DFT results

electron-impact cracking of SI₂ gas to SI⁺ + I + 2e⁻ by B2GP-PLYP-D3(BJ)//ωB97X-D3(BJ) (remark: not checked against measurements) -> thermochemical threshold energy at 0 K 10.48 eV
gas-phase DEA reaction ZrCl(OH)₂ + e⁻ → Zr(OH)₂ + Cl⁻ by PBE0-D3(BJ)//ωB97X-D3(BJ) (remark: not checked against measurements; a ground state's spin is unsure) -> thermochemical threshold energy at 0 K 1.88 eV
gas-phase dissociative ionization e⁻ + ScCl2(SMe) → ScCl2⁺ + SMe + 2 e⁻ by CCSD(T)//ωB97X-D3(BJ) (remark: not checked against measurements) -> thermochemical threshold energy at 0 K 10.94 eV
gas-phase dissociative ionization e⁻ + SnH3(NMe2) → SnH2(NMe2)⁺ + H + 2 e⁻ by PBE0-D3(BJ)//ωB97X-D3(BJ) (remark: not checked against measurements) -> thermochemical threshold energy at 0 K 9.50 eV
gas-phase dissociative ionization e⁻ + Si(OH)2(OEt)2 → Si(OH)2(OEt)⁺ + OEt + 2 e⁻ by B2GP-PLYP-D3(BJ)//ωB97X-D3(BJ) (remark: not checked against measurements; a structure keeps a stray imaginary mode) -> thermochemical threshold energy at 0 K 11.59 eV
the gas-phase dissociative electron attachment e⁻ + SbPhCl2 → SbCl2 + Ph⁻ by r2SCAN-D4//ωB97X-D3(BJ) (remark: not checked against measurements) -> thermochemical threshold energy at 0 K 1.82 eV
gas-phase dissociative ionization e⁻ + TeCl(OMe) → TeCl⁺ + OCH3 + 2 e⁻ by PBE0-D3(BJ)//ωB97X-D3(BJ) (remark: not checked against measurements) -> thermochemical threshold energy at 0 K 10.90 eV
gas-phase ion-pair formation e⁻ + nPrNH2 → CH3CH2CHNH2⁺ + H⁻ + e⁻, parent molecule: propylamine by r2SCAN-D4//ωB97X-D3(BJ) (remark: not checked against measurements) -> thermochemical threshold energy at 0 K 8.62 eV
the gas-phase dissociative electron attachment e⁻ + Co(allyl)(CO)3 → Co(allyl)(CO)2⁻ + CO by PBE0-D3(BJ)//ωB97X-D3(BJ) (remark: not checked against measurements; the double hybrid and the other functionals disagree) -> thermochemical threshold energy at 0 K 0.14 eV
the gas-phase dissociative ionization e⁻ + BH(OH2) → BH⁺ + H2O + 2 e⁻ by B2GP-PLYP-D3(BJ)//ωB97X-D3(BJ) (remark: not checked against measurements; a structure keeps a stray imaginary mode; the neutral has a lower form) -> thermochemical threshold energy at 0 K 9.82 eV
electron-impact fragmentation of ZrF(OH)₃ gas into the cation Zr(OH)₃⁺ and the atomic anion F⁻ by B2GP-PLYP-D3(BJ)//ωB97X-D3(BJ) (remark: not checked against measurements) -> thermochemical threshold energy at 0 K 9.68 eV
gas-phase dissociative electron attachment e⁻ + SiF3(NMe2) → SiF2(NMe2) + F⁻ by CCSD(T)//ωB97X-D3(BJ) (remark: not checked against measurements) -> thermochemical threshold energy at 0 K 3.70 eV
gas-phase dissociative electron attachment e⁻ + Ni(OMe) → Ni⁻ + OCH3 by CCSD(T)//ωB97X-D3(BJ) (remark: not checked against measurements; spin-contaminated) -> thermochemical threshold energy at 0 K 1.70 eV
process TeHBr(g) + e⁻ → TeH(g) + Br⁺(g) + 2e⁻ by ωB97M-V//ωB97X-D3(BJ) (remark: not checked against measurements) -> thermochemical threshold energy at 0 K 13.64 eV
dissociative electron attachment to gas-phase WOBr₄ yielding WOBr₃⁻ + Br by CCSD(T)//ωB97X-D3(BJ) (remark: not checked against measurements; some of this molecule's thresholds have a large triples correction) -> thermochemical threshold energy at 0 K -0.49 eV
electron-impact fragmentation of SO₂Cl₂ gas into the cation SO₂Cl⁺ and the atomic anion Cl⁻ by r2SCAN-D4//ωB97X-D3(BJ) (remark: not checked against measurements) -> thermochemical threshold energy at 0 K 8.92 eV